DFT results

formula  symmetry  system  theory  remark  result
monoclinic ZrO2  P21/c  Zn on Zr's site, charge -1, spin 1/2, about C1 symmetry, nucleus: Zr with 7 O at 2.06 to 2.28 Å, 2.13 Å from the atom with the most spin  PBEsol on HSE06 geometries  this charge is never the stable one  quadrupole coupling eQVzz/h of ⁹¹Zr 17.4 MHz; net spin on the atom (in its Voronoi cell) -0.008 electrons
reaction 2 Co(acac)3(g) + 11 Si2Cl6(g) → Co2Si(s) + 21 SiCl2(g) + 9 C2H2(g) + 12 CO(g) + 24 HCl(g)  -  acac: acetylacetonate  r2SCAN+rVV10//rev-vdW-DF2  this method missed its lab check, putting depositions too far uphill  electronic reaction energy 100.33 eV; reaction free energy with each gas at 1 bar (200 °C) 54.55 eV; reaction free energy with each gas at 1 bar (300 °C) 46.20 eV; reaction free energy with each gas at 1 bar (400 °C) 37.89 eV
BHOC(CF3)(CHC(CF3)(O))(ads) on Ir(100)  -  -  optB88-vdW//rev-vdW-DF2  the same calculation in rev-vdW-DF2 missed its lab check  formation energy (against BH3(g), H2O(g), CH4(g), HF(g) and H2(g)) 5.40 eV
GaAl3P4  P-43m  Sn on P's site, an ordered alloy  DD-RSH-CAM  this method missed its lab check  transition level above valence band (+1/0) 0.64 eV; transition level below conduction band (+1/0) 1.82 eV; transition level above valence band (0/-1) 1.18 eV; transition level below conduction band (0/-1) 1.29 eV
amorphous In-Zn mixed oxide with a molar In-to-Zn ratio of 1:3  -  O atom (bonded to 2 In and 1 Zn; 3.26 Å from the defect) at an O vacancy holding one H (charge -1; as H on metal; the missing O was bonded to 3 In and 1 Zn; nearest metals Zn at 1.8 Å, In at 1.9 Å, Zn at 2.0 Å, In at 2.8 Å and In at 3.7 Å)  LAK on r2SCAN geometries  such values missed their lab check; a learned potential made the glass; it may ionize in a larger cell; metals trap two of the electrons, and in HSE06 such forms are almost never as stable as charge +1; includes a lasting rearrangement of the glass; the sign means little, as η is near 1  quadrupole coupling C_Q of ¹⁷O -2.44 MHz
bare α-Al2O3(1-102)  -  surface Al atom (bonded to 5 O, and to O of the adsorbate; 0.3 Å below the adsorbate-free surface's top heavy atom; one of 2 alike) beside intact adsorbed acetylacetone (enol), coverage 0.82 per nm²  HSE06 ΔSCF on r2SCAN+rVV10 geometries  at best metastable, as a reacted form is lower  core-level Al 2p3/2 binding-energy shift (relative to the substrate's own line) 0.19 eV
reaction CoCp(CO)2(g) + 1/2 CH3CH2OH(g) → Co(s) + CpH(g) + 1/2 CH3CHO(g) + 2 CO(g)  -  -  r2SCAN+rVV10//rev-vdW-DF2  this method missed its lab check, putting depositions too far uphill  electronic reaction energy 2.20 eV; reaction free energy with each gas at 1 bar (200 °C) 0.59 eV; reaction free energy with each gas at 1 bar (300 °C) 0.29 eV; reaction free energy with each gas at 1 bar (400 °C) 0.00 eV
TS of the protolysis SiCl(CH3)3(g) + CH3CH2OH(g) → SiCl(CH3)2(OCH2CH3)(g) + CH4(g)  -  singlet path  ωB97X-D3(BJ)  -  Si-C distance (breaking bond) 2.21 Å; Si-C Mayer bond order (breaking bond) 0.69; H-O distance (breaking bond) 1.10 Å; H-O Mayer bond order (breaking bond) 0.55; Si-O distance (forming bond) 1.80 Å; Si-O Mayer bond order (forming bond) 0.73
InGaZnO4:Se (R3m) at a doping concentration of 7.7×10²⁰ cm⁻³ (1.56% of O replaced)  -  crystal with Ga and Zn in separate layers, periodic array of neutral dopants, site beside 1 Ga and 3 Zn, at the undoped r2SCAN lattice, site symmetry 3m, no spin-orbit coupling  r2SCAN  not checked against measurements; another form is close in energy, and other methods may prefer it; the valence band edge is ill-defined  shift on doping of the lowest level into which the valence band edge splits -0.137 eV; spectral weight of the lowest level into which the valence band edge splits 63 %; shift on doping of the second-lowest level into which the valence band edge splits 0.439 eV; spectral weight of the second-lowest level into which the valence band edge splits 26 %
AlN(0001) surface precovered with 3/4 ML NH2 and 1/4 ML NH3 atop Al, with 6.0 HCl per nm² then adsorbed  -  removal of one surface atom as AlCl3(g), 1.00 nm² cell  rev-vdW-DF2//r2SCAN+rVV10  not checked against measurements; an upper bound; the polar slab has an unscreened field  removal energy (at the easiest site found, with any ligands taken from the surface) 6.60 eV
h-boron nitride  P6_3/mmc  N(B)-H(i), at the measured lattice, charge -2, spin 1/2, about C1 symmetry, nucleus: B with 4 N at 1.48 to 1.51 Å, 1.5 Å from the atom with the most spin  PBEsol on HSE06 geometries  -  isotropic ¹¹B hyperfine coupling a -10.4 MHz; axial ¹¹B hyperfine coupling b (A∥ = a + 2b) 2.13 MHz; quadrupole coupling eQVzz/h of ¹¹B -0.97 MHz; net spin on the atom (in its Voronoi cell) 0.003 electrons
IrAl3  P63/mmc  Na3As-type structure, in shear on (0001) along [-12-10], other stresses relaxed  PBEsol  not checked against measurements; in r2SCAN an instability sets in before the peak  engineering shear strain at the peak stress 28 %